Computed values

formula	symmetry	system	method	remark	result
beta-Si₃N₄	P6₃/m	N_Si, total magnetic moment 1 μB for q = 0 and 0 μB for q = -1, metastable configuration at q = 0	r²SCAN	such values missed their lab check	relaxation energy (charge 0, from the geometry of charge -1) 0.67 eV; Huang Rhys factor (charge 0, from the geometry of charge -1) 8.3; effective phonon energy (charge 0, along the 0/-1 configuration coordinate) 70 meV; relaxation energy (charge -1, from the geometry of charge 0) 0.82 eV; Huang Rhys factor (charge -1, from the geometry of charge 0) 9.2; effective phonon energy (charge -1, along the 0/-1 configuration coordinate) 80 meV
H_O (one H on an O site) in amorphous In-Ga-Zn oxide with In:Ga:Zn = 1:1:2	-	q = -1, d(H–Zn) = 1.68 Å, d(H–In) = 1.91 Å, d_min(H···O) = 2.59 Å	r²SCAN	a learned potential made the glass; this method's wavenumbers just missed their lab check	highest harmonic wavenumber of H 1553 cm-1; Bader charge of H -0.47 e
polar orthorhombic (space group No. 29) Hf₀.₅Zr₀.₅O₂ co-substituted with Y (6.25% of cation sites) and Gd (6.25% of cation sites) plus compensating O-site vacancies (3.12% of O sites)	-	relaxed lattice parameters and positions (zero stress), one Hf₁₄Zr₁₄Y₂Gd₂O₆₂ SQS, no configurational averaging	r2SCAN+rVV10	not checked against measurements	Hill bulk modulus 208 GPa; Hill shear modulus 90 GPa
amorphous SiO₂ surface with an OH density of 4.1 nm⁻²	-	reaction [C7H17NO2Si]H* + MoO2Cl2 → [C7H17NO2Si]MoO2Cl* + HCl at a full inhibitor layer of (3-aminopropyl)triethoxysilane (bound by APTES + H* → SiC7H18NO2* + C2H6O; 1.4 per nm²), 1.45 nm² supercell	HSE06-D3(BJ)//r2SCAN+rVV10	not checked against measurements; one patch of a glass that a learned potential made; the slab has a lower form	transition-state energy (relative to the separated reactants) 0.33 eV; activation barrier (from the adsorbed state) 1.42 eV; reaction energy (from the separated reactants to the adsorbed products) -0.19 eV; reaction energy (from the separated reactants to the separated products) 0.19 eV